Formula  System  Method  Maximum site-projected spin moment [Bohr magnetons]
manganese silver aluminum sulfide Mn₂Ag₂AlS₆  (010)-oriented slab, roughly 10 angstroms thick, using the ordered phase's crystallographic axes  HSE06  3.695